First-principles data

| Compound | Case | Method | Remark | Initial-state ΔBE(O 1s) vs. the O mean in the defect-free film [eV] | Initial-state oxygen 1s core-electron binding energy minus that of the same atom without the defect [eV] |
|---|---|---|---|---|---|
| low-density a-InGaZnO4 (ρ = 4.75 g/cm³) | O atom (bonded to 2 In and 1 Ga; 3.09 Å from the defect) at interstitial H (charge -1; as a hydroxyl; nearest metals Ga at 2.4 Å, Zn at 2.7 Å, In at 2.7 Å, In at 2.9 Å and Ga at 2.9 Å) | r²SCAN | not checked against measurements; a learned potential made the glass; it may ionize in a larger cell; metals trap two of the electrons, and in HSE06 such forms are almost never as stable as charge +1; without the cell's charged background, about 0.2 eV higher per unit of positive charge; with the core hole its sign may differ | -0.12 | 0.00 |